Simulation summary

HSE06 hybrid DFT run on Ag3Cu7 (P4/mmm), (110) surface, 8.0 Å film finished: near-Fermi-level density of states (DOS, window half-width ≈ 0.2 eV) = 0.241 states/eV per atom
HSE06 hybrid DFT run on ScMnGe (P-62m), (10-10) surface, 22.6 Å film finished: near-Fermi-level density of states (DOS, window half-width ≈ 0.2 eV) = 0.428 states/eV per atom, spin polarization ratio near the Fermi energy = -32.39 %, maximum atom-resolved spin moment = 4.015 μ_B
rev-vdW-DF2 run on tetragonal HfVGe (P4/nmm), (1 0 0) surface plane, 14.6 Å thin film finished: near-Fermi-level density of states (DOS, window half-width ≈ 0.2 eV) = 0.686 states/eV per atom
r2SCAN meta-GGA run on CaPd2Sn (Pmmn), (100) surface, 11.4 Å film finished: near-Fermi-level density of states (DOS, window half-width ≈ 0.2 eV) = 0.435 states/eV per atom